Simulation summary

With GGA-PBEsol, we obtain for PbSiGe2 (space group #156) (+0.8% biaxial strain in the (0001) plane) a DOS near EF (about ±0.4 eV) of 0.171 states/eV per atom, a ΔE vs. the undeformed cell of 1.158 meV/atom and an average of the two in-plane principal stresses (tension taken as positive) of 0.870 GPa.

Calculations on Co8Si3Ge (space group #6) (no spin) with DFT-LDA yield a DOS near EF (about ±0.4 eV) of 1.041 states/eV per atom.

Calculations on CuNi2O4 (space group #227) (+1.6% biaxial strain in the (001) plane) with PW91 (remark: doubtful) yield a DOS near EF (about ±0.4 eV) of 0.547 states/eV per atom.

With SCAN, we obtain for WMoB4 (space group #164) (P-3m1 order with 0% unlike pairs) a DOS near EF (about ±0.4 eV) of 0.268 states/eV per atom.

With GGA-PBEsol, we obtain for Ta2VN3 (space group #143) a DOS near EF (about ±0.4 eV) of 0.181 states/eV per atom.

With GGA-PBEsol, we obtain for Ca2RhO4 (space group #64) a DOS near EF (about ±0.4 eV) of 0.528 states/eV per atom, a near-EF spin polarization of -19.13 % and a maximum site-projected spin moment of 0.352 μB.

With GGA-PBEsol, we obtain for HfZrVN3 (space group #164) (P-3m1 order with 33% unlike pairs) a DOS near EF (about ±0.4 eV) of 0.528 states/eV per atom.

Calculations on RuPt5GeSi5 (space group #6) with GGA-PBEsol yield a DOS near EF (about ±0.4 eV) of 0.258 states/eV per atom.